First-principles data

We ran DFT (r2SCAN) on the Ca-Y-Au-In compound CaYAu2In4 (space group #38) and found that its bulk modulus B0 is 75 GPa.

We ran r²SCAN+rVV10 on LaZrSe3 (lanthanum zirconium selenide) (space group #63) and found that its Bader volume averaged over La sites is 21.4 Å^3, its Bader volume averaged over Zr sites is 14.3 Å^3 and its Bader volume averaged over Se sites is 29.7 Å^3.

We ran DFT (r2SCAN) on Au4In2Sn (space group R-3m) and found that its minimum Au–In interatomic distance is 2.79 Å and its minimum Au–Sn interatomic distance is 2.84 Å.

We ran DFT (r2SCAN) on the Ta-Ni-Pt compound TaNi2Pt5 (space group #55) and found that its Ni spin moment magnitude (with SOC) is 0.53 μB.

We ran r²SCAN+rVV10 on TaCl2F2 (space group #71) and found that its density of states effective mass for electrons is 4.7 m₀, its 300 K effective density of conduction-band states NC is 2.6e+20 per cm³, its E_CB2 − E_CB1 is 0.36 eV, its effective mass of a hole (m*h) is 6.6 m₀, its effective hole mass for density of states calculations is 19 m₀ and its effective density of states in the valence band at room temperature is 2.1e+21 per cm³.

We ran r²SCAN+U on NaAgNpCl6 (sodium silver neptunium chloride) (space group #163) and found that its neptunium site moment is 2.89 μB.

When C14H8ClCrHgNO3 (space group P21) is calculated with r²SCAN+rVV10, the electron effective mass is 3.60 m₀.

When TaP2Se6 (space group #146) is calculated with r²SCAN+rVV10, the bulk modulus B0 is 20 GPa.

We ran r²SCAN+rVV10 on NiS2 (space group P21/c) and found that its Bader volume averaged over Ni sites is 11.5 Å^3 and its Bader volume averaged over S sites is 18.9 Å^3.

When the Zr-Co-Ga compound Zr3Co6Ga2 (space group #229) is calculated with DFT (r2SCAN), the magnetic moment is 0.67 μB per atom.

We ran DFT (r2SCAN) on the Zr-Ir-Zn-Ga compound ZrIr4Zn2Ga (space group #123) and found that its free-carrier plasma frequency is 4.90 eV, its vF,rms is 8.68 ×10⁵ m/s, its electrical resistivity times electron MFP is 18.1 ×10⁻¹⁶ Ω m², its minimum plasma frequency is 4.71 eV, its largest principal value of ωp is 5.27 eV and its ρλ product along the best axis is 15.6 ×10⁻¹⁶ Ω m².

When barium hexafluoroplatinate(IV) (space group #166) is calculated with hybrid DFT (HSE06), the calculated electronic band gap is 4.80 eV.

We ran DFT (r2SCAN) on La2NiPd3Sb4 (space group P-4m2) and found that its Im ε_inter at ħω = 0.5 eV is 68, its Im ε_inter at ħω = 0.75 eV is 43, its Im ε_inter at ħω = 1 eV is 24, its Im ε_inter at ħω = 1.25 eV is 17, its Im ε_inter at ħω = 1.5 eV is 15 and its Im ε_inter at ħω = 2 eV is 16.

When molybdenum dibromide dioxide (space group #25) is calculated with r²SCAN+rVV10, the in-plane conduction-band effective mass is 2.0 m₀, the density of states effective mass for electrons is 5.0 m₀, the 300 K effective density of conduction-band states NC is 2.8e+20 per cm³, the E_CB2 − E_CB1 is 0.51 eV, the effective mass of a hole (m*h) is 1.2 m₀ and the hole effective mass parallel to the layers is 0.95 m₀.

When the Ba-Rh-Ag compound Ba2RhAg (space group #160) is calculated with r²SCAN+rVV10, the free-carrier plasma energy without interband screening is 1.78 eV, the lowest unscreened intraband plasma energy over electric-field directions is 1.52 eV, the energy of the lowest-lying plasmon is 8.09 eV, the solar absorptance of an opaque sample is 52 %, the visible light transmission (VLT) through a 10 nm film is 35 % and the hyperbolic window width is 0.00 eV.

When FeMoCl6 (iron molybdenum chloride) (space group #163) is calculated with hybrid DFT (HSE06), the calculated electronic band gap is 1.84 eV.